Calculated properties

MgPbSn4Se6 (P2/m, #10)
functional: SevenNet-l3i5 (machine-learned potential)
remark: without LO-TO splitting
ω_max(Γ): 187 cm⁻¹

lithium hexachlorozirconate (R-3, #148)
functional: rev-vdW-DF2
remark: without LO-TO splitting
ω_max(Γ): 349 cm⁻¹

KPS2 (P-3m1)
functional: PBEsol
remark: without LO-TO splitting
ω_max(Γ): 364 cm⁻¹

AuGeTaO5 (C2/c, #15)
functional: PBEsol
remark: without LO-TO splitting
ω_max(Γ): 907 cm⁻¹

ZrPdNiAl (F-43m, #216)
functional: PBEsol
remark: without LO-TO splitting
ω_max(Γ): 263 cm⁻¹

dinickel boride (I4/mcm, #140), pressurized to 8 GPa
functional: HSE12s
remark: without LO-TO splitting
ω_max(Γ): 480 cm⁻¹

Sn2Ge2S3Se (Cm, #8), -1% (001) biaxial strain
functional: r2SCAN
remark: doubtful: it relaxed to a cell whose proportions differ from the given one's by over 8%; without LO-TO splitting
ω_max(Γ): 249 cm⁻¹

HfZn3Ga3 (R-3m, #166)
functional: PBEsol
remark: without LO-TO splitting
ω_max(Γ): 240 cm⁻¹